DFT results

formula; space group; theory; ε′(633 nm); imaginary part of the dielectric function at 633 nm
hexagonal Pd3Au3InAl2; P-62m, #189; r²SCAN; -8.3; 18